First-principles data

trigonal AlB₃N₄ (P3m1, #156) (-1% equibiaxial strain in (112̄0)) was studied in GGA-PBE, where its unit-cell edge length a equals 2.688 Å, its unit-cell parameter c equals 8.887 Å, its density equals 3.423 g/cc, its average nearest-neighbor distance equals 1.577 Å, its minimum first-shell distance around N equals 1.515 Å and its distance from N to its farthest first-shell neighbor equals 1.651 Å.
In the lab, unstrained Y2O3 (cubic, Ia-3) shows a density of 5.03 g/cm³ (theoretical density). rhombohedral yttrium(III) oxide (R3̄c, #167) (-1.5% equibiaxial strain in (0001)) was studied in GGA-PBE, where its unit-cell edge length a equals 5.717 Å, its unit-cell parameter c equals 15.42 Å, its density equals 5.154 g/cc, its average nearest-neighbor distance equals 2.225 Å, its minimum first-shell distance around O equals 2.225 Å and its distance from O to its farthest first-shell neighbor equals 2.358 Å.